Computed values

When Al(CH$_3$)$_2$Cl + AlH$_3$ → AlH(CH$_3$)Cl + AlH$_2$(CH$_3$) (gas-phase ligand exchange) is calculated with PW6B95-D3(BJ)//ωB97X-D3(BJ) (remark: not checked against measurements), the reaction enthalpy at 298 K is 3.6 kJ/mol.

When the gas-phase reaction SiH2Cl2 → SiH2Cl + Cl is calculated with CCSD(T)//PBE0-D3(BJ) (remark: not checked against measurements), the reaction enthalpy at 298 K is 456.4 kJ/mol.

When the gas-phase reaction Ru(EtCp)2 + Si(NH2)4 → Ru(NHSi(NH2)3)(EtCp) + EtCpH (second reactant: a molecular model of an amino group; surface modeled: silicon nitride; EtCpH: 1-ethylcyclopentadiene) is calculated with PBE0-D3(BJ)//ωB97X-D3(BJ) (remark: not checked against measurements; the new group bends back onto the metal, which a surface may not allow), the reaction enthalpy at 298 K is 205.5 kJ/mol.

When the gas-phase ligand exchange Al(CH3CH(CH3)O)(CH3)2 + AlCl3 → Al(CH3)2Cl + Al(CH3CH(CH3)O)Cl2 is calculated with PBE0-D3(BJ)//ωB97X-D3(BJ) (remark: not checked against measurements), the reaction enthalpy at 298 K is -16.4 kJ/mol.